First-principles data

Crystal, Symmetry, Case, Method, Density of states within about 0.4 eV of the Fermi level [states/eV per atom]
Ba₂TiRuO₆, "Fm3̄m, cubic", -, vdW-DF3-opt1, 0.540
EuGe2-type BaSi₂, -, -, DFT-HSE06, 0.211
LaTa₂N₄, "Cmcm, orthorhombic", "Lu_La, 1 in 6", DFT-PBEsol, 0.171
PdAl₅, "I4/mcm, tetragonal", -, DFT-HSE06, 0.217